Task: estimate the r2SCAN+rVV10 result for amorphous B46H38N16 at 1.966 g/cm³ (remark: a learned potential made the glass).
Answer: Born effective charge averaged over B atoms 0.67 e, Born effective charge averaged over H atoms -0.02 e and Born effective charge averaged over N atoms -1.87 e